Calculated properties

AgHg2GaSe3S (space group No. 8) by r²SCAN -> volume 26.3 Å³/atom
Pb2CPNIBr (space group No. 6) by r²SCAN -> volume 29.4 Å³/atom